Calculated properties

formula & space group & functional & result \\
\hline
MoNi₅Cu₂ & I4/mmm & r²SCAN & elastic modulus c11 293 GPa; elastic modulus c12 178 GPa; elastic modulus c13 181 GPa; elastic modulus c33 274 GPa; elastic modulus c44 116 GPa; elastic modulus c66 128 GPa \\
TbRhGe₂ & Immm & r²SCAN & ⟨ε_2^inter⟩ (800–2500 nm) 27 \\
Ce₂ONS & P3m1 & r²SCAN & local magnetic moment on N -0.06 Bohr magnetons \\
Pd₆CuIn₅ & Immm & r²SCAN & resistivity–mean free path product along the worst axis 11.2 ×10⁻¹⁶ Ω m² \\
Ti2RhCu & I4/mmm & r²SCAN & bare conduction-electron plasma energy E_p 3.94 eV; lowest unscreened intraband plasma energy over electric-field directions 3.80 eV; lowest plasmon energy ħω_pl 14.09 eV; quasi-static Q_LSPR (−ε_1/ε_2) at 633 nm 0.17; α_s (opaque sample) 42 %; daylight transmittance of a 10 nm film 33 % \\
YPd4In8 & I4/mmm & r²SCAN & yttrium 4d occupation number per atom 2.1; normalized first moment of the occupied Y 4d projected density of states about E_F -2.09 eV; palladium 4d occupation number per atom 9.3; normalized first moment of the occupied Pd 4d projected density of states about E_F -3.35 eV; indium 5s occupation number per atom 1.0; normalized first moment of the occupied In 5s projected density of states about E_F -6.21 eV \\
SrYCuTeSe₂ & Cmcm & r2SCAN + SOC & magnitude of the valence-band spin splitting 0.00 meV; α (VB spin splitting) 0.00 eV Å; spin-splitting energy ΔE (CB) 0.00 meV; spin-splitting coefficient α for conduction electrons 0.00 eV Å \\
K₂SrNb₆Cl₁₈ & R-3 & r²SCAN & modulus of the strontium nuclear quadrupole coupling e²Qq/h 0.678 MHz; highest nuclear quadrupole resonance frequency of strontium 0.113 MHz; Nb-site V_zz -8.03 ×10²¹ V/m²; Nb quadrupolar asymmetry parameter η_Q 0.05; modulus of the niobium nuclear quadrupole coupling e²Qq/h 62.1 MHz; highest nuclear quadrupole resonance frequency of niobium 10.4 MHz \\